Calculated properties

Q: What does DFT-r2SCAN give for BaCuSn2(150) in Cmcm, no. 63?
A: The electron work function is 3.52 eV.

Task: estimate the DFT-HSE06 result for BaO3 in Aea2, no. 41.
Answer: calculated minimum direct energy gap 4.49 eV and calculated electronic band gap Eg with SOC included 4.49 eV

Task: estimate the DFT-HSE06 result for In2Mo3O12 in Pbcn, no. 60.
Answer: heat of formation -1.89 eV/atom

Q: What does r²SCAN+U give for YCoW2O8 in P2, no. 3?
A: The mean atomic volume is 11.9 Å^3/atom.

Task: estimate the DFT-HSE06 result for Sn7Ge16MoO48 in P1, no. 1.
Answer: calculated band gap 2.08 eV

Q: What does DFT-r2SCAN give for L21 Fe2TaGa?
A: The net magnetic moment μ is 0.00 μB per atom.

Task: estimate the PET-MAD scaled to r²SCAN, in a cluster expansion on structures that the potential relaxed and DFT didn't result for chalcopyrite CdGeP2 in I-42d (pair: Cd Ge).
Answer: order–disorder temperature TOD from a cluster expansion fitted to ML-potential energies and scaled to DFT 2840 K, complete disordering temperature (MLIP-based cluster expansion, scaled to DFT) 2890 K, antisite fraction at 1000 K (MLIP cluster expansion scaled to DFT) 0.0 % and chemical ordering energy from a cluster expansion fitted to a machine-learning potential and rescaled to DFT 118 meV per atom

Q: What does r²SCAN, against HSE06's band edges give for a Be_Al center in Al4C2SeS in I-4, no. 82?
A: The energy separation between the deepest defect level and the nearest band edge is 0.62 eV and the dopant acceptor level above the VBM is 0.62 eV.

Task: estimate the DFT-HSE06 result for NaGaP in C2/m, no. 12.
Answer: calculated band gap 1.08 eV

Q: What does DFT-r2SCAN give for CaB2C2 in I4/mcm, no. 140?
A: The density is 2.70 g/cm3, the energy above the lowest-energy combination of other phases is -71 meV per atom and the energy of cohesion is 6.37 eV/atom.

Task: estimate the DFT-r2SCAN result for RbBaPO4 in Pnma, no. 62.
Answer: bulk modulus 59 GPa

Q: What does r²SCAN+D4 give for ordered Zr0.5Ti0.5Te2(001) in P2/m, no. 10?
A: The electron work function is 5.02 eV.